Simulation summary

Task: estimate the r2SCAN result for an O atom (of a hydroxyl; neighbours Ga at 2.03 Å (which has 5 O), In at 2.08 Å (4 O); H at 0.981 Å; 0.98 Å from the defect) at interstitial H (charge +1; as a hydroxyl; nearest metals Ga at 2.4 Å, In at 2.7 Å, Ga at 2.8 Å, Zn at 2.9 Å and In at 3.5 Å) in low-density amorphous InGaZnO4 (5.53 g/cm³) (remark: not checked against measurements; a learned potential made the glass; without the cell's charged background, about 0.2 eV higher per unit of positive charge; with the core hole its sign may differ).
Answer: O 1s BE shift (initial state only) vs. mean O BE of the defect-free film 1.32 eV and initial-state oxygen 1s core-electron binding energy minus that of the same atom without the defect 1.33 eV

Q: What does r2SCAN give for an O atom (bonded to 1 In and 2 Ga; 3.67 Å from the defect) at interstitial H (charge -1; as a hydroxyl; nearest metals Ga at 2.3 Å, Ga at 2.4 Å, Ga at 2.5 Å, In at 2.5 Å and In at 2.8 Å) in amorphous In-Ga-Zn oxide (In:Ga:Zn = 2:3:1) (remark: not checked against measurements; a learned potential made the glass; it may ionize in a larger cell; metals trap two of the electrons, and in HSE06 such forms are almost never as stable as charge +1; without the cell's charged background, about 0.2 eV higher per unit of positive charge; with the core hole its sign may differ)?
A: The O 1s BE shift (initial state only) vs. mean O BE of the defect-free film is -0.21 eV and the initial-state oxygen 1s core-electron binding energy minus that of the same atom without the defect is 0.46 eV.